Within r²SCAN, a P interstitial (Pᵢ) in Y₄C₇ in P2₁/c, no. 14 (remark: with the framework broken) is found to have a binding energy of one added P atom of -1.66 eV.
Sr₃(BO₃)₂ in R3̄c, no. 167 was studied in r²SCAN, where its bulk modulus equals 79 GPa.
Within GGA-PBEsol, the (202̄1) facet of Sc₂InN in P6₃/mmc, no. 194 is found to have a surface energy of 1.38 J/m2.
Sr3Sn2O7 in Cmcm was studied in derived from a search for surface states (r2SCAN) (remark: the crystal distorts in a learned potential), where its share of the crystal's semilocal gap that the face keeps equals 95 %.
Within r²SCAN, ordered CaTe₀.₂S₀.₈ in I4/mmm, no. 139 is found to have a volume of 25.1 Å³/atom.
Within RPBE, the (101̄0) facet of TlY₃N₂ in P6₃/mmc, no. 194 is found to have an adsorption energy of H by RPBE of -0.56 eV.
Within r²SCAN, the (001) facet of Ag₇CuCr₈Hf₈S₃₂ in Fmm2, no. 42 is found to have a surface energy of 0.64 J/m2.
Within r²SCAN, AgHg₂GaS₄ in I4̄2m, no. 121 is found to have an energy of formation of -0.42 eV/atom.
NaGe₂N₃ in Cmc2₁, no. 36 was studied in r²SCAN, where its energy of formation equals -0.34 eV/atom.
Within DFT-LDA, ordered Sc₁.₅Ga₀.₅N in P6₃/mmc, no. 194 is found to have a shear modulus of 101 GPa and a Young's modulus of 245 GPa.
The (011) facet of Ca₃Cu₄Sn₄ in Immm, no. 71 was studied in r²SCAN, where its surface energy equals 0.91 J/m2.
The (110) surface of Ca5Ac2 in I4/mmm was studied in r²SCAN, where its work function equals 2.73 eV.
Within r2SCAN+rVV10, Pb2SiSe4 in P21/c is found to have a bulk modulus of 21 GPa.
Within r²SCAN, Zr₃₅Ti₃₆RhAl₃₆ in R3̄m, no. 166 is found to have an energy of formation of -0.36 eV/atom.
Within r²SCAN, BaAuGa in P6₃/mmc, no. 194 is found to have a density of 7.84 g/cm³, an energy above competing phases of 74 meV/atom, a cohesive energy of 3.43 eV/atom and a states at Fermi level of 0.50 per eV per atom.
Within r2SCAN+rVV10, the (001) facet of Nb₂Se in C2/m, no. 12 is found to have a work function of 3.64 eV.